Computed values

[HISS] baddeleyite-type HfO₂, Mo_Hf, total magnetic moment 1 μB for q = -3 and 0 μB for q = -4, metastable configuration at q = -3 (remark: one charge is never the lowest (negative U); the host also self-traps holes; such values missed their lab check): Eem for hole capture at q = -4 (vertical, if radiative) = 5.41 eV